First-principles data

SCAN predicts that MnCoB2 (space group Pmc21) (at 6 GPa) has a N(E) within ~0.4 eV of E$_F$ of 0.442 states/eV per atom, a spin polarisation of the electronic states near the Fermi level of -44.31 % and a largest single-site spin moment (m$_{max}$) of 2.283 Bohr magnetons.
WC predicts that Mn$_2$Pd$_{12}$BiSb (space group I4/mmm) (no spin) has a N(E) within ~0.4 eV of E$_F$ of 1.502 states/eV per atom.
BEEF-vdW predicts that ordered Hf$_{0.5}$Zr$_{0.5}$Ga (space group C2) has a N(E) within ~0.4 eV of E$_F$ of 0.608 states/eV per atom.
rev-vdW-DF2 gives Co$_7$Ni$_5$ (space group Pmm2) (+3% uniaxial strain along [001]) a N(E) within ~0.4 eV of E$_F$ of 1.199 states/eV per atom, a spin polarisation of the electronic states near the Fermi level of -60.69 % and a largest single-site spin moment (m$_{max}$) of 1.626 Bohr magnetons.
DFT-PBEsol gives Nb$_2$CrMn$_3$Ru$_6$ (space group C2/m) a N(E) within ~0.4 eV of E$_F$ of 0.849 states/eV per atom, a spin polarisation of the electronic states near the Fermi level of 51.97 % and a largest single-site spin moment (m$_{max}$) of 3.205 Bohr magnetons.
DFT (r2SCAN) gives ZrB$_{12}$ (space group Fm$\bar{3}$m) (-1% biaxial strain in the (001) plane) a N(E) within ~0.4 eV of E$_F$ of 0.095 states/eV per atom, an elastic strain energy of 2.653 meV/atom and a direction-averaged in-plane stress σ$_{ip}$ (positive for tension) of -5.539 GPa.
hybrid DFT (HSE06) predicts that In$_7$Sn$_5$ (space group Pmm2) (remark: doubtful) has a N(E) within ~0.4 eV of E$_F$ of 0.394 states/eV per atom.
r2SCAN+D3(BJ) predicts that TaW$_3$S$_4$Se$_4$ (space group Imm2) (-1.6% biaxial strain in the (010) plane) has a N(E) within ~0.4 eV of E$_F$ of 0.289 states/eV per atom, an elastic strain energy of 8.487 meV/atom and a direction-averaged in-plane stress σ$_{ip}$ (positive for tension) of -4.425 GPa.
DFT (r2SCAN) gives ordered Mo$_{0.5}$W$_{0.5}$TlO$_4$ (space group Immm) a N(E) within ~0.4 eV of E$_F$ of 0.296 states/eV per atom.
DFT (r2SCAN) predicts that NiGaSe$_2$ (space group Pmm2) has a N(E) within ~0.4 eV of E$_F$ of 0.628 states/eV per atom and an energy relative to the I$\bar{4}$2d ordering of -6.571 meV/atom.
r2SCAN+D3(BJ)-ATM gives Lu$_6$Se$_5$ (space group C2/m) (+1.6% biaxial strain in the (001) plane, other dimensions held) a N(E) within ~0.4 eV of E$_F$ of 0.542 states/eV per atom.
r2SCAN+rVV10 predicts that SrFeN$_2$ (space group Cmce) (+0.75% biaxial strain in the (100) plane) has a N(E) within ~0.4 eV of E$_F$ of 0.607 states/eV per atom.
vdW-DF-cx predicts that CoGaGe (space group Pnma) (-2.25% biaxial strain in the (001) plane, other dimensions held) has a N(E) within ~0.4 eV of E$_F$ of 0.567 states/eV per atom.
DFT-PBEsol predicts that Co$_5$AuAgIn$_5$ (space group Cm) has a N(E) within ~0.4 eV of E$_F$ of 0.898 states/eV per atom and a spin polarisation of the electronic states near the Fermi level of -52.88 %.
DFT-PBEsol gives ordered CuCo$_2$Sn$_{0.75}$Si$_{0.25}$ (space group R$\bar{3}$m) a N(E) within ~0.4 eV of E$_F$ of 1.080 states/eV per atom, a spin polarisation of the electronic states near the Fermi level of -3.61 % and a largest single-site spin moment (m$_{max}$) of 0.220 Bohr magnetons.
DFT-PBEsol gives CoPtPd$_6$Si$_8$ (space group Pm) (on the lattice of CoPtNi6Si8) a N(E) within ~0.4 eV of E$_F$ of 0.210 states/eV per atom.